Calculations on the reaction N-H* + Ni(acac)2 → N-Ni(acac)* + Hacac (first ligand exchange) on β-Si3N4(0001) surface with 6.0 NH2/nm² and 6.0 NH/nm² (lateral cell area of 1.50 nm²) with ωB97M-V//r2SCAN+rVV10 (remark: r2SCAN+rVV10 missed its lab check on barriers; a spin crossing wasn't calculated) yield a ΔE‡ (from the adsorbed state) of 1.85 eV, a relative energy of the transition state (zero = separated reactants) of 0.23 eV and an E_b,rev referenced to the adsorbed products of 0.33 eV.
Calculations on the reaction OH* + phenol → OPh* + H2O (surface group's replacement) on α-cristobalite SiO2(101) with 4.9 single silanols per nm² (1.63 nm² cell) with RPBE//r2SCAN+rVV10 (remark: not checked against measurements) yield an intrinsic activation energy (adsorbed state to transition state) of 1.90 eV, a transition state energy E_TS referenced to the non-interacting reactants of 1.68 eV and a reverse activation barrier E_a,r with respect to the adsorbed products of 1.43 eV.
With RPBE//r2SCAN+rVV10, we obtain for the ligand transfer O* + MoF6 → O-MoF5* + F*, which hands F to a top Hf atom (originally bonded to 5 O) on pristine amorphous HfO2 surface (A = 1.19 nm² per surface cell) (remark: not checked against measurements; a barrierless path may exist; a higher saddle may lie on the way; one patch of a glass that a learned potential made; the saddle may be that of another motion) a barrier height measured from the adsorbed state of -0.08 eV, an apparent activation barrier relative to the separated reactants of -1.33 eV, an activation energy of the reverse reaction of 0.45 eV and an overall activation energy, taken as the largest climb from any state to a later one of 0.00 eV.
Calculations on the reaction GaCH3(g) + H* → GaH(CH3)* (insertion in a surface bond) at a surface Ge atom on H-passivated Ge(110) (lateral cell area of 1.36 nm²) with r2SCAN+rVV10 (remark: not checked against measurements) yield a ΔE‡ (from the adsorbed state) of 0.38 eV, a relative energy of the transition state (zero = separated reactants) of -0.01 eV, an activation energy of the reverse reaction of 1.57 eV and an overall reaction barrier, maximum energy rise from any state to a subsequent state of 0.38 eV.
With rev-vdW-DF2 on r2SCAN+rVV10 geometries, we obtain for the reaction Si-H + HCl → Si-Cl + H2 of one molecule with one Si-H bond in hydrogenated amorphous silicon, with 10% H (modelled as H12Si108) (at one 1.5 Å bond picked as typical, with the attacked Si bonded to H at 1.50, Si at 2.38, Si at 2.39 and Si at 2.41 Å, and the leaving H to 1 Si) (remark: barely checked against measurements; a learned potential made the glass; probably about 0.2 eV too low, to judge by coupled cluster on molecules) an activation energy relative to the molecule's lowest-energy state next to the bond of 0.25 eV.
With HSE06-D3(BJ)//r2SCAN+rVV10 with a ωB97M-V cluster correction, we obtain for the etch step (*Ge)(*Si)Si(OH)2 + H2O(g) + H2O(g) → (*Si)Si(OH)3 + *GeH + H2O(g) (H2O breaking the Si-Ge back bond, with a second H2O as the proton's relay; once the site has reacted with 1 H2O) on dimerized Si0.5Ge0.5(100)-(2×1) with all dimer atoms singly capped by hydrogen (at the Si initially bonded to O at 1.64 and 1.65 Å, Si at 2.36 Å and Ge at 2.40 Å, breaking its 2.40 Å bond, 1.22 nm² cell) (remark: r2SCAN+rVV10 missed its lab check on barriers; one random arrangement of the alloy) a barrier height ΔE‡ above the adsorbed pre-reaction complex of 1.30 eV, a transition state energy E_TS referenced to the free reactants of 0.32 eV and a reverse activation barrier with respect to the adsorbed final state of 1.34 eV.
Calculations on the reaction SiH2Cl* → SiH2* + Cl* (decomposition of an adsorbed fragment; the group's Cl moves to a surface Si atom that is three or more bonds from its site, and its Si atom bonds to a surface Si atom that is two bonds from its site) at the two atoms of one dimer (Si-SiH2Cl and Si-Cl) on Si(001)-(2×1) with no spectator adsorbates around the reaction site (lateral cell area of 2.36 nm²) with RPBE//r2SCAN+rVV10 (remark: r2SCAN+rVV10 missed its lab check on barriers; a state with two lone dangling bonds may have a lower, spin-polarized form; the reference surface relaxed to a lower form) yield an activation energy of 0.72 eV and an activation energy of the reverse reaction of 0.97 eV.
With ωB97M-V//r2SCAN+rVV10, we obtain for the ligand transfer F* + AlCl2(CH3) → Cl* + AlFCl(CH3), which hands Cl to a top Hf atom (originally bonded to 6 F) on (100) facet of HfF4 (A = 1.52 nm² per surface cell) (remark: r2SCAN+rVV10 missed its lab check on barriers) an E_TS − E_IS of 0.08 eV, an apparent activation barrier relative to the separated reactants of -1.46 eV, a reverse barrier height referenced to the adsorbed products of 0.58 eV and an overall barrier height with desorption, max(E_j − E_i) for state j after state i of 2.03 eV.
With HSE06-D3(BJ)//r2SCAN+rVV10, we obtain for the reaction H* + H* → H2(g) (recombinative desorption) at two bonded surface atoms (Ga-H and As-H) on biaxially strained GaAs(110) (−3.0% in plane, otherwise clean) (lateral cell area of 1.27 nm²) (remark: r2SCAN+rVV10 missed its lab check on barriers; a higher saddle may lie on the way) an activation energy of 1.40 eV and an E_b,rev referenced to the adsorbed products of 1.34 eV.
Calculations on the reaction NH3(g) + C2H5* → NH2* + C2H6(g) (exchange with a surface group; the molecule's H atom bonds to the surface group's C atom, and the rest of the molecule stays on the surface) at a surface Ga atom on otherwise bare GaN(10-10) (H* on an N next to the site, 1.32 nm² cell) with rev-vdW-DF2//r2SCAN+rVV10 (remark: not checked against measurements) yield a ΔE‡ (from the adsorbed state) of 1.57 eV, a relative energy of the transition state (zero = separated reactants) of 0.04 eV and an E_b,rev referenced to the adsorbed products of 0.23 eV.
Calculations on the etch step *TiF + HF(g) → *TiF-F + H (on 1 O) (HF splitting its H-F bond; once the site has reacted with 1 HF) on bare r-TiO2(110) (r = rutile) (A = 1.15 nm² per surface cell) with rev-vdW-DF2//r2SCAN+rVV10 (remark: not checked against measurements; a higher saddle may lie on the way; sensitive to the slab's thickness) yield a barrier height measured from the adsorbed state of 0.80 eV, an apparent activation barrier relative to the separated reactants of 0.02 eV and an activation energy of the reverse reaction of 0.35 eV.
Calculations on the reaction CCTBA → CO* + C11H10Co2O5* (dissociative adsorption) on bare Al(111) (1.10 nm² cell) with r2SCAN+rVV10 (remark: this method missed its lab check on barriers; a more strongly bound state lies off this path) yield a ΔE‡ (from the adsorbed state) of 0.63 eV and an overall reaction barrier, maximum energy rise from any state to a subsequent state of 0.63 eV.
With RPBE//r2SCAN+rVV10, we obtain for the reaction O-H* + InMe3 → O-InMe2* + CH4 (first ligand exchange) on hydroxylated rutile SnO2 (110) surface with terminal and bridging OH densities of 4.7 and 4.7 nm⁻² respectively (lateral cell area of 1.29 nm²) (remark: r2SCAN+rVV10 missed its lab check on barriers; other bonds change too; sensitive to the slab's thickness) a ΔE‡ (from the adsorbed state) of 0.50 eV, a relative energy of the transition state (zero = separated reactants) of 0.66 eV, an E_b,rev referenced to the adsorbed products of 1.84 eV and an overall kinetic barrier for reaction and desorption (largest cumulative climb between any state and a later one) of 0.66 eV.
Calculations on the ligand transfer F* + SiI(CH3)3 → I* + SiF(CH3)3, which hands I to a top Li atom (originally bonded to 5 F) on (100) facet of LiF (A = 1.18 nm² per surface cell) with ωB97M-V//r2SCAN+rVV10 (remark: r2SCAN+rVV10 missed its lab check on barriers) yield a barrier height measured from the adsorbed state of 1.33 eV, an apparent activation barrier relative to the separated reactants of 0.97 eV and a reverse barrier height referenced to the adsorbed products of 0.94 eV.
With rev-vdW-DF2//r2SCAN+rVV10, we obtain for the reaction WF6 → WF5* + F* (dissociative adsorption) on unpassivated AlN(10-10) surface (lateral cell area of 0.93 nm²) (remark: r2SCAN+rVV10 missed its lab check on barriers; a lower path may exist) a ΔE‡ (from the adsorbed state) of 0.00 eV and a relative energy of the transition state (zero = separated reactants) of -3.52 eV.
Calculations on the etch step COF2(g) → COF (on 1 La and 1 O) + F (on 3 La), with the surface's La-O formed (COF2 breaking its C-F bond) on bare hex-La2O3(0001) (1.20 nm² slab model) with rev-vdW-DF2//r2SCAN+rVV10 (remark: not checked against measurements; the path starts from an adduct; the saddle covers only a later part of the step) yield a barrier height ΔE‡ above the adsorbed pre-reaction complex of 0.03 eV and a transition state energy E_TS referenced to the free reactants of -1.72 eV.
Calculations on the reaction SiH3* → SiH2* + H* (decomposition of an adsorbed fragment; the group's H moves to a surface C atom that is two bonds from its site) at two neighbouring top atoms (C-SiH3 and bare C) on otherwise H-covered diamond(111) (lateral cell size 0.88 nm²) with HSE06-D3(BJ)//r2SCAN+rVV10 with a CCSD(T) cluster correction (remark: r2SCAN+rVV10 missed its lab check on barriers) yield an activation energy of 0.63 eV and an activation barrier for the reverse reaction of 1.14 eV.